{"compound": "TaC(110)/Pca2_1-Hf0.5Zr0.5O2(001)/TaC(110) heterostructure under short-circuit boundary conditions", "system": "d = 8 cation planes, ordered cation sublattice, B1-phase TaC strained to be commensurate with the film, one domain, abrupt junctions, P referred to the cubic fluorite parent phase", "method": "r2SCAN+rVV10", "remark": "this method missed its lab check; includes any change in the interface's bonding", "n-type Schottky barrier for P away from the electrode relative to P toward it [eV]": 1.21, "effective screening length λ_eff [Å]": 0.137}
{"compound": "oxygen vacancy (V_O) close to the interface between amorphous La2O3 and amorphous HfO2", "system": "at a depth of 1.2 Å in amorphous La2O3 from interface 1, with 1 Hf and 3 La nearest neighbors", "method": "HISS", "remark": "one site in one model; the glass itself may hold the carrier; the same calculation in HSE06 missed its lab check", "E_t − E_v (0/-1), a-La2O3 [eV]": 4.89, "E_t − E_v (-1/-2), a-La2O3 [eV]": 5.17}
{"compound": "CH3 adsorbed on Ru/Si-terminated CsCl-type RuSi(110) precovered with 8.2 CH3 per nm²", "system": "0.97 nm² cell", "method": "rev-vdW-DF2", "remark": "this method missed its lab check on clean surfaces; the surface itself rearranges; the layer rearranges into a higher form than its reference, and a lower one may exist", "adsorption energy ΔE_ads (exothermic negative) [eV]": -0.92, "E_ads − E_ads(clean surface), positive if weaker [eV]": 0.92}
{"compound": "extra O atom at an interstitial site near the amorphous Al2O3/amorphous SiO2 interface", "system": "in a-Al2O3, 2.6 Å from interface 1, bonded to 1 Al + 1 Si for q = +1 and 1 Al + 1 Si for q = -2", "method": "r2SCAN meta-GGA", "remark": "one site in one model; the glass itself may hold the carrier; includes a wider rearrangement of the stack; the defect moves or rebonds away from this site; not converged with the cell's size; an unsure charge correction; its depth differs with its charge; the same calculation in HSE06 missed its lab check", "E_t − E_v (-1/-2), a-Al2O3 [eV]": 0.44}